1. Ni2AuCu (space group I-4m2), (100) surface, 5.5 Å film: PBEsol (remark: doubtful) spin polarisation near the Fermi level -64.83 %
2. TiWNiCu (space group P4mm), Zr at the Ti position, 25% Zr-doped: PBEsol spin polarisation near the Fermi level 0.85 %
3. Ti3Co8Al (space group Pmmm): SOGGA spin polarisation near the Fermi level -11.58 %, largest spin moment on one atom 0.338 μB
4. Co3Ni3Cu10 (space group Cmmm): r2SCAN spin polarisation near the Fermi level -55.91 %, largest spin moment on one atom 1.941 μB, energy of mixing from Ni3Cu5 and Co3Cu5 in the Fmmm structure 11.06 meV/atom
5. MgZn2-type UNi₂: PBEsol spin polarisation near the Fermi level 24.47 %, largest spin moment on one atom 1.055 μB
6. FeCoPdNi (space group P4mm), (110) surface, 3.6 Å film: r2SCAN (remark: doubtful) spin polarisation near the Fermi level -56.53 %
7. Mn4CoAl5 (space group P4/mmm), (110) surface, 7.8 Å film: PBEsol (remark: doubtful) spin polarisation near the Fermi level -9.16 %
8. Hf3ZrFe4 (space group P4/mmm), (110) surface, 6.6 Å film: r2SCAN spin polarisation near the Fermi level -48.24 %, largest spin moment on one atom 2.400 μB
9. (110) Co₅Pd surface (space group P4/mmm), d_slab = 7.2 Å: AM05 (remark: doubtful) spin polarisation near the Fermi level -80.81 %
10. TaMoSe₃Te (space group Pmm2), Fe at the Mo position (next to 4 Se and 2 Te), 12.5% Fe-doped: r2SCAN spin polarisation near the Fermi level -5.81 %, net spin moment of the cell 2.102 μB, largest spin moment on one atom 2.434 μB
11. (111) Fe₃Ge surface (space group Pm3̄m), d_slab = 4.2 Å: PBEsol (remark: doubtful) spin polarisation near the Fermi level -50.79 %
12. (001) NdP₅ surface (space group P2₁/m), d_slab = 10.4 Å: N12 spin polarisation near the Fermi level 63.99 %, largest spin moment on one atom 3.211 μB
13. Nb₆FeSn (space group Pm3̄), Sb at the Sn position, site fraction 1/4: r2SCAN spin polarisation near the Fermi level 20.04 %, net spin moment of the cell 5.997 μB, largest spin moment on one atom 2.695 μB
14. B2 PdCu (space group Pm3̄m), Cr at the Cu position, site fraction 1/16: r2SCAN spin polarisation near the Fermi level 13.88 %, net spin moment of the cell 3.112 μB, largest spin moment on one atom 3.142 μB
15. (100) CoNi₂Zn surface (space group I4/mmm), d_slab = 7.1 Å: r2SCAN+rVV10 (remark: doubtful) spin polarisation near the Fermi level -64.48 %
16. (100) Fe₃Al surface (space group I4/mmm), d_slab = 6.0 Å: r2SCAN (remark: doubtful) spin polarisation near the Fermi level -29.53 %
17. EuGaGe (space group P6₃/mmc), neutral native Eu interstitial, 36-site supercell: r2SCAN spin polarisation near the Fermi level 87.77 %, net spin moment of the cell 90.52 μB, largest spin moment on one atom 6.846 μB
18. Ru₅Co (space group P3̄m1), Ag at the Ru position (site 5 of 5), 10% Ag-doped: HSEsol (remark: doubtful: the cells may be in different spin or electronic states, so their differences needn't come from the stated change) spin polarisation near the Fermi level -0.03 %, net spin moment of the cell 5.191 μB
19. Co₂Te₂ClBr (space group Pmm2): BEEF-vdW spin polarisation near the Fermi level -3.37 %, largest spin moment on one atom 0.054 μB
20. MnRhPt₆ (space group I4/mmm), Ag at the Rh position, site fraction 1/4: OFR2 (remark: doubtful: the smearing may have much effect on the result) spin polarisation near the Fermi level -0.62 %, net spin moment of the cell 1.071 μB
21. δ-AuSn, Cr at the Au position, site fraction 1/16: HISS spin polarisation near the Fermi level -5.36 %, largest spin moment on one atom 4.104 μB
22. PtNiCu₂ (space group I4/mmm), neutral Ni antisite on the Cu site, 32-site supercell: HSE06 spin polarisation near the Fermi level -16.26 %, largest spin moment on one atom 1.221 μB
23. K2PtCl6-type K₂RuBr₆, S at the Br position, site fraction 1/24: r2SCAN spin polarisation near the Fermi level -34.66 %, net spin moment of the cell 7.268 μB, largest spin moment on one atom 1.492 μB
24. LaCoNi (space group P6̄m2), neutral native Co interstitial, 24-site supercell: r2SCAN spin polarisation near the Fermi level -36.37 %, net spin moment of the cell 12.5 μB, largest spin moment on one atom 1.627 μB
25. (101) FeAuZn surface (space group P4/nmm), d_slab = 11.3 Å: r2SCAN (remark: doubtful) spin polarisation near the Fermi level -29.87 %
26. Tl₂VF₆ (space group Fm3̄m): r2SCAN spin polarisation near the Fermi level 100 %, largest spin moment on one atom 0.884 μB
27. DyCuSn (space group P6₃mc): PBEsol spin polarisation near the Fermi level -90.40 %, largest spin moment on one atom 4.729 μB
28. Sr₂CoO₂Cl₂ (space group I4/mmm): r2SCAN spin polarisation near the Fermi level -41.62 %, largest spin moment on one atom 2.419 μB
29. FeCo2Ga4 (space group I4/mmm), neutral Fe-on-Ga antisite, 28-atom cell: r2SCAN (remark: doubtful) spin polarisation near the Fermi level 13.19 %
30. (101) Sr₃Co₂O₄Cl₂ surface (space group I4/mmm), d_slab = 7.6 Å: r2SCAN+rVV10 (remark: doubtful) spin polarisation near the Fermi level -13.27 %
31. TaVPd₆ (space group P4/mmm), Zr at the Ta position, site fraction 1/4: WC (remark: doubtful: the average over energy may be far from the value at the Fermi level itself, and can even change the other way) spin polarisation near the Fermi level 82.09 %
32. (100) Fe₄Pd₄Ni₅ surface (space group I4/m), d_slab = 4.7 Å: AM05 (remark: doubtful) spin polarisation near the Fermi level -48.68 %